crystal & case & theory & remark & desorption energy of the gaseous product [eV] \\
\hline
α-cristobalite SiO2(101) with 4.9 F per nm² & etch step (*O)2SiF2 + HF(g) + HF(g) → (*O)SiF3 + *OH + HF(g) (HF breaking the Si-O back bond, with a second HF as the proton's relay; once the site has reacted with 1 HF), 1.63 nm² cell & RPBE//r2SCAN+rVV10 & not checked against measurements; a better way to the gas may need less & 0.02 \\
Si(100)-(2×1) surface with every surface dimer terminated by one Cl per atom & etch step (*Si)GeCl3 + Cl(g) → *Si• + GeCl4(g) (Cl• breaking the last Ge-Si back bond, from the Ge side; once the site has reacted with 2 Cl2; Ge in place of the reacting Si atom), 1.18 nm² cell & r2SCAN+rVV10 & not checked against measurements; includes the strain of a crowded layer; its electronic state is in doubt & 0.33 \\